compound & symmetry & method & result & observed \\
\hline
Bi2Te3 & Fmm2 & r2SCAN+rVV10 & electron effective mass along a 0.099 m0; electron effective mass m$_{e}$* along the c direction 0.11 m0; electron effective mass m$_{e}$* along the b direction 0.44 m0 & Bi2Te3 (R-3m): electron mass = 0.06 m_e (in the basal plane, cyclotron mass, B parallel to c); Bi2Te3 (tetradymite, R-3m): electron mass = 0.58 m_e (density-of-states) \\
C$_{10}$H$_{6}$BrN$_{3}$S & P$\bar{1}$ & r2SCAN+rVV10 & electron mass 15° off the [10$\bar{1}$] direction 2.6 m0; electron mass 21° off the [1$\bar{1}$0] direction 4.6 m0; electron mass 15° off the [111] direction 23 m0 & - \\
LaHPo & P$\bar{6}$m2 & r2SCAN & electron effective mass in the ab plane 0.24 m0; electron effective mass m$_{e}$* along the c direction 0.77 m0 & - \\
FrRb2TaTe4 & I-42m & r2SCAN+rVV10 & electron effective mass in the ab plane 0.99 m0; electron effective mass m$_{e}$* along the c direction 0.73 m0 & - \\
Cs(NH3)NH2 & Pnma & r2SCAN & electron effective mass m$_{e}$* along the b direction 0.39 m0; electron effective mass along a 0.42 m0; electron effective mass m$_{e}$* along the c direction 0.47 m0 & - \\
CsTlAsH & P3m1 & r2SCAN+rVV10 & electron effective mass in the ab plane 0.23 m0; electron effective mass m$_{e}$* along the c direction 0.71 m0 & - \\
ErCsP$_{2}$O$_{7}$ & P2$_{1}$/c & r2SCAN & electron effective mass along [10$\bar{1}$] 0.48 m0; electron effective mass m$_{e}$* along the b direction 0.50 m0; electron mass 6° off the [101] direction 0.54 m0 & - \\
C12H10Cl2N2S2 & Cc & r2SCAN+rVV10 & electron effective mass m$_{e}$* along the b direction 11 m0; electron mass 30° off the [101] direction 12 m0; electron mass 6° off the [10$\bar{1}$] direction 20 m0 & - \\
Pb3Po2I2 & C2/m & r2SCAN+rVV10 & electron effective mass m$_{e}$* along the b direction 0.13 m0; conduction-band effective mass at 6° from the a axis 0.28 m0; electron effective mass at 6° from c* 0.73 m0 & - \\
ScGdS$_{3}$ & Pnma & r2SCAN & electron effective mass along a 2.0 m0; electron effective mass m$_{e}$* along the c direction 3.2 m0; electron effective mass m$_{e}$* along the b direction 6.1 m0 & - \\
2H-gadolinium diiodide & - & r2SCAN+rVV10 & electron effective mass in the ab plane 29 m0 & - \\
ZnGeSe$_{2}$ & P3m1 & r2SCAN+rVV10 & electron effective mass in the ab plane 0.19 m0; electron effective mass m$_{e}$* along the c direction 4.2 m0 & - \\